Computed values

Formula, Symmetry, System, Method, Result
TiSn3S6Se2, "R-3m, No. 166", "Te_Se center, 1 out of 4", DFT (r2SCAN), unit-cell parameter a 7.604 angstrom; unit cell dimension c 17.45 angstrom; average bond length at the dopant site (3 nearest neighbors) 2.866 angstrom; lattice volume change on a per-atom basis 1.857 %
2H-MoS2, P63/mmc, "K substituting for Mo, 1 in 8", rVV10, unit-cell parameter a 3.295 angstrom; unit cell dimension c 12.41 angstrom; average bond length at the dopant site (6 nearest neighbors) 2.775 angstrom; lattice volume change on a per-atom basis 5.356 %
AgBrCl, -, sheet, DFT (r2SCAN), unit-cell parameter a 3.593 angstrom; unit-cell parameter b 7.471 angstrom; vertical distance between the top and bottom atoms 3.259 angstrom
TlSe-type InGaTe2, "I4/mcm, No. 140", "Au_In center, 12.5% Au doping", DFT (r2SCAN), unit-cell parameter a 8.402 angstrom; unit cell dimension c 6.808 angstrom; average bond length at the dopant site (10 nearest neighbors) 3.399 angstrom; lattice volume change on a per-atom basis -2.804 %
In2Sb2S3Te3, R3m, "Br substituting for S (site 3 of 3), 1 in 12", r2SCAN+D3(BJ), unit-cell parameter a 4.073 angstrom; unit cell dimension c 57.82 angstrom; average bond length at the dopant site (3 nearest neighbors) 2.918 angstrom; lattice volume change on a per-atom basis 1.814 %
AgIF6, "Fm-3m, No. 225", -, DFT (r2SCAN), unit-cell parameter a 8.806 angstrom
Sc3InAl2N6, Pmmm, "Si substituting for Al, 1 in 8", DFT (r2SCAN), unit-cell parameter a 3.074 angstrom; unit-cell parameter b 4.494 angstrom; unit cell dimension c 9.327 angstrom; average bond length at the dopant site (6 nearest neighbors) 2.075 angstrom; lattice volume change on a per-atom basis 0.829 %
Rb4K2Fe2O5, "Cm, No. 8", "In_Fe center (site 1 of 2), 1 out of 4", DFT (r2SCAN), unit-cell parameter a 7.131 angstrom; unit-cell parameter b 11.49 angstrom; unit cell dimension c 6.996 angstrom; average bond length at the dopant site (3 nearest neighbors) 2.117 angstrom; lattice volume change on a per-atom basis 2.197 %